Calculated properties

r2SCAN gives a silver interstitial (Ag_i) in TaReO6 (space group P21) a change in cell volume induced by one extra silver atom of 22.5 Å3 and a total magnetic moment of the cell with one extra Ag atom relative to the pristine cell of 0.00 μ_B.

r²SCAN+rVV10 gives a silver interstitial (Ag_i) in TlMg3In5Te12 (space group I-4) a change in cell volume induced by one extra silver atom of 20.6 Å3 and a total magnetic moment of the cell with one extra Ag atom relative to the pristine cell of 0.00 μ_B.